| Crystal | Case | Theory | Remark | Decadic logarithm of the rate coefficient in s⁻¹ for reaction out of the adsorbed state at 250 °C |
|---|---|---|---|---|
| a-HfO₂ with a surface OH coverage of 6.7 per nm² | reaction O-H* + HfCl4 → O-HfCl3* + HCl at a full inhibitor layer of 1,2-ethanedithiol (bound by ethanedithiol + OH* → C2H5S2* + H2O; 3.3 per nm²), 1.19 nm² supercell, gas pressure 10 Pa | transition-state theory on optB88-vdW//r2SCAN+rVV10 | not checked against measurements; an unconfirmed saddle; one patch of a glass that a learned potential made; with estimated vibrations | 1.6 |